formula & space group & theory & result \\
\hline
Ba$_{2}$FeAs$_{2}$O$_{6}$ & C2/m & r2SCAN+U & nearest neighbours (As–O) 1.76 Å; nearest neighbours (Fe–O) 2.05 Å; nearest neighbours (Ba–O) 2.85 Å \\
CsHoW$_{2}$O$_{8}$ & P$\bar{3}$m1 & DFT-r2SCAN & nearest neighbours (W–O) 1.74 Å; nearest neighbours (Ho–O) 2.23 Å; nearest neighbours (Cs–O) 3.27 Å \\
Sc$_{2}$ZrZn$_{2}$ & Cmcm & DFT-r2SCAN & nearest neighbours (Sc–Zn) 2.84 Å; nearest neighbours (Zr–Zn) 2.91 Å \\
Ba$_{2}$UO$_{5}$ & C2/c & DFT-r2SCAN & nearest neighbours (U–O) 2.00 Å; nearest neighbours (Ba–O) 2.62 Å \\
CuScSnSe3 & Cmcm & DFT-r2SCAN & nearest neighbours (Cu–Se) 2.41 Å; nearest neighbours (Sc–Se) 2.74 Å; nearest neighbours (Sn–Se) 3.07 Å \\
ZrPdCuAl & F$\bar{4}$3m & DFT-r2SCAN & nearest neighbours (Pd–Al) 2.74 Å; nearest neighbours (Zr–Cu) 2.74 Å; nearest neighbours (Zr–Pd) 2.74 Å \\
NaMoF$_{4}$ & P2$_{1}$/c & r2SCAN+U & nearest neighbours (Mo–F) 2.01 Å; nearest neighbours (Na–F) 2.22 Å \\
MnSnOCl$_{2}$ & Cmcm & r2SCAN+U+rVV10 & nearest neighbours (Sn–O) 2.20 Å; nearest neighbours (Mn–O) 2.32 Å; nearest neighbours (Mn–Cl) 2.49 Å \\
Rh$_{3}$IrZn & C2/m & DFT-r2SCAN & nearest neighbours (Rh–Ir) 2.66 Å; nearest neighbours (Rh–Zn) 2.67 Å \\
YPt2B & P6222 & DFT-r2SCAN & nearest neighbours (Pt–B) 2.08 Å; nearest neighbours (Y–B) 2.97 Å \\
BiCuF$_{5}$ & C2/c & r2SCAN+U & nearest neighbours (Cu–F) 1.88 Å; nearest neighbours (Bi–F) 2.23 Å \\
CeErS$_{3}$ & P2$_{1}$/m & DFT-r2SCAN & nearest neighbours (Er–S) 2.61 Å; nearest neighbours (Ce–S) 2.83 Å \\
Pt6Zn8Al & R-3 & DFT-r2SCAN & nearest neighbours (Pt–Zn) 2.52 Å; nearest neighbours (Pt–Al) 2.54 Å \\
Ca$_{2}$NpO$_{5}$ & C2/c & DFT-r2SCAN & nearest neighbours (Np–O) 1.99 Å; nearest neighbours (Ca–O) 2.26 Å \\
TaRh$_{2}$ & C2/m & DFT-r2SCAN & nearest neighbours (Ta–Rh) 2.67 Å \\
La$_{2}$PdGa$_{3}$Ge$_{4}$ & P$\bar{4}$m2 & DFT-r2SCAN & nearest neighbours (Ga–Ge) 2.47 Å; nearest neighbours (Pd–Ge) 2.60 Å; nearest neighbours (La–Pd) 3.29 Å \\
BaSr$_{3}$Ag & Cm & DFT-r2SCAN & nearest neighbours (Sr–Ag) 3.24 Å; nearest neighbours (Ba–Ag) 3.42 Å \\
YIrCuGe2 & I-4m2 & DFT-r2SCAN & nearest neighbours (Cu–Ge) 2.44 Å; nearest neighbours (Ir–Ge) 2.44 Å; nearest neighbours (Y–Ge) 3.16 Å \\
C$_{10}$H$_{7}$BrN$_{2}$O$_{2}$ & P$\bar{1}$ & r2SCAN+rVV10 & nearest neighbours (H–N) 1.03 Å; nearest neighbours (C–H) 1.08 Å; nearest neighbours (C–O) 1.21 Å; nearest neighbours (C–N) 1.29 Å; nearest neighbours (C–C) 1.35 Å; nearest neighbours (C–Br) 1.90 Å \\
Sr11Zn4In9 & Cmmm & DFT-r2SCAN & nearest neighbours (Zn–In) 3.07 Å; nearest neighbours (Sr–Zn) 3.14 Å; nearest neighbours (Sr–In) 3.45 Å \\
EuNi$_{4}$B & P6/mmm & DFT-r2SCAN & nearest neighbours (Ni–B) 2.02 Å; nearest neighbours (Ni–Ni) 2.48 Å; nearest neighbours (Eu–Ni) 2.88 Å \\
Ba2IrAl2 & R-3m & DFT-r2SCAN & nearest neighbours (Ir–Al) 2.54 Å; nearest neighbours (Ba–Al) 3.44 Å \\
Sc2Co5GeB2 & P4/mbm & DFT-r2SCAN & nearest neighbours (Co–B) 2.06 Å; nearest neighbours (Co–Ge) 2.48 Å; nearest neighbours (Sc–B) 2.50 Å \\
ordered Cs$_{0.5}$Na$_{0.5}$N$_{2}$ & I4$_{1}$/amd & DFT-r2SCAN & nearest neighbours (N–N) 1.17 Å; nearest neighbours (Na–N) 2.51 Å; nearest neighbours (Cs–N) 3.14 Å \\